DFT results

With GGA-PBEsol, we obtain for monoclinic lanthanum tantalate (#14) (temperature: 600) a lattice thermal conductivity along the most conductive direction at 600 K from the Boltzmann transport equation with PBEsol of 2.48 W/m-K, a PBEsol-BTE mean phonon thermal conductivity at 600 K neglecting phonon-isotope scattering of 1.85 W/m-K, a four-phonon scattering fraction for heat-carrying phonons at 600 K (BTE, PBEsol) of 16.0 %, a phonon mean free path at 50% cumulative lattice thermal conductivity at 600 K (BTE, PBEsol) of 4.3 nm, an a-axis lattice thermal conductivity at 600 K (BTE, PBEsol) of 1.39 W/m-K and a κ_ph,b (600 K, PBEsol BTE) of 1.68 W/m-K.